DFT results

Q: What does DFT (PBEsol) give for the chromium aluminum tin carbide Cr₄AlSnC₂ (P-6m2) (under biaxial strain of -1.2% in the (0001) plane)?
A: The total magnetic moment per atom is 0.09 Bohr magnetons per atom.

Task: estimate the PET-OMat-S (machine-learned potential) result for WNbTiHfN₄ (P2/m).
Answer: K0 293 GPa

Task: estimate the DFT (PBE) result for a sheet of gallium sulfide GaS.
Answer: electron affinity χ 4.04 eV

Q: What does rev-vdW-DF2 give for GeGa₂Te₄ (R-3m)?
A: The density of states N(E) averaged over approximately EF ± 0.2 eV is 0.545 states/eV per atom.